DFT results

With DFT-PBE, we obtain for orthorhombic Eu1 Re4 Si2 [#65] a maximum atomic magnetic moment μ_max of 6.54 Bohr magnetons, a magnetic polarization J of 0.00 T, a spin polarization ratio at the Fermi energy (absolute value) of 0.0 % and an energy of the lowest non-ferromagnetic order relative to the ferromagnetic state of -20 meV per magnetic atom.
Calculations on cubic Ca1 Ni1 [#221] with DFT-r2SCAN yield a maximum atomic magnetic moment μ_max of 0.52 Bohr magnetons, a magnetic polarization J of 0.06 T, a spin polarization ratio at the Fermi energy (absolute value) of 44 % and an energy of the lowest non-ferromagnetic order relative to the ferromagnetic state of 3.8 meV per magnetic atom.
With r²SCAN+U, we obtain for tetragonal Cr1 O4 Ru1 [#109] a maximum atomic magnetic moment μ_max of 2.22 Bohr magnetons, a magnetic polarization J of 0.00 T and a spin polarization ratio at the Fermi energy (absolute value) of 100 %.
Calculations on hexagonal Sb1 Ti1 V1 [#194] with DFT-r2SCAN yield a maximum atomic magnetic moment μ_max of 2.17 Bohr magnetons, a magnetic polarization J of 0.33 T and a spin polarization ratio at the Fermi energy (absolute value) of 14 %.
Calculations on CePt2Si [Cmcm] with DFT-r2SCAN yield a maximum atomic magnetic moment μ_max of 0.91 Bohr magnetons, a magnetic polarization J of 0.00 T, a spin polarization ratio at the Fermi energy (absolute value) of 0.0 % and an energy of the lowest non-ferromagnetic order relative to the ferromagnetic state of -6 meV per magnetic atom.
With r²SCAN+U, we obtain for rhombohedral Fe2 O6 Tc1 Zn1 [#146] a maximum atomic magnetic moment μ_max of 3.94 Bohr magnetons, a magnetic polarization J of 0.33 T and an energy of the lowest non-ferromagnetic order relative to the ferromagnetic state of -217 meV per magnetic atom.
Calculations on orthorhombic Co3 Na1 O6 [#63] with DFT-r2SCAN yield a maximum atomic magnetic moment μ_max of 0.90 Bohr magnetons, a magnetic polarization J of 0.00 T, a spin polarization ratio at the Fermi energy (absolute value) of 0.0 % and an energy of the lowest non-ferromagnetic order relative to the ferromagnetic state of -15 meV per magnetic atom.
Calculations on Rb2Fe4O7 [C2/m] with r²SCAN+U yield a maximum atomic magnetic moment μ_max of 3.98 Bohr magnetons, a magnetic polarization J of 0.00 T and an energy of the lowest non-ferromagnetic order relative to the ferromagnetic state of -178 meV per magnetic atom.
Calculations on CrSiF6 [P-1] with r²SCAN+rVV10 yield a maximum atomic magnetic moment μ_max of 3.17 Bohr magnetons, a magnetic polarization J of 0.52 T and an energy of the lowest non-ferromagnetic order relative to the ferromagnetic state of 0.0 meV per magnetic atom.
With DFT-r2SCAN, we obtain for tetragonal Co2 Ni2 P1 [#129] (remark: the magnetic order is undecided) a maximum atomic magnetic moment μ_max of 1.34 Bohr magnetons, a magnetic polarization J of 0.63 T, a spin polarization ratio at the Fermi energy (absolute value) of 55 % and an energy of the lowest non-ferromagnetic order relative to the ferromagnetic state of 1 meV per magnetic atom.
With DFT-PBE, we obtain for hexagonal Br3 Co1 Cs1 [#194] a maximum atomic magnetic moment μ_max of 2.43 Bohr magnetons and a magnetic polarization J of 0.00 T.
With DFT-r2SCAN, we obtain for tetragonal F4 Sr1 Th1 [#140] a maximum atomic magnetic moment μ_max of 0.06 Bohr magnetons, a magnetic polarization J of 0.00 T, a spin polarization ratio at the Fermi energy (absolute value) of 0.0 % and an energy of the lowest non-ferromagnetic order relative to the ferromagnetic state of -10.6 meV per magnetic atom.
Calculations on orthorhombic Cs1 Ir1 O4 [#57] with DFT-r2SCAN yield a maximum atomic magnetic moment μ_max of 0.38 Bohr magnetons, a magnetic polarization J of 0.00 T, a spin polarization ratio at the Fermi energy (absolute value) of 0.0 % and an energy of the lowest non-ferromagnetic order relative to the ferromagnetic state of -8 meV per magnetic atom.
Calculations on orthorhombic Mn1 Rh1 Ru2 Si4 Sm2 [#21] with DFT-r2SCAN (remark: 4f moments left out; the magnetic order is undecided) yield a maximum atomic magnetic moment μ_max of 2.91 Bohr magnetons, a magnetic polarization J of 0.18 T, a spin polarization ratio at the Fermi energy (absolute value) of 6 % and an energy of the lowest non-ferromagnetic order relative to the ferromagnetic state of 2 meV per magnetic atom.
With DFT-r2SCAN, we obtain for tetragonal Ba2 Mn1 O7 V2 [#113] (remark: the magnetic order is undecided) a maximum atomic magnetic moment μ_max of 3.91 Bohr magnetons, a magnetic polarization J of 0.00 T and an energy of the lowest non-ferromagnetic order relative to the ferromagnetic state of -13 meV per magnetic atom.
With DFT-r2SCAN, we obtain for monoclinic F6 Fe1 Mn1 [#15] a maximum atomic magnetic moment μ_max of 3.94 Bohr magnetons, a magnetic polarization J of 0.00 T and an energy of the lowest non-ferromagnetic order relative to the ferromagnetic state of -68 meV per magnetic atom.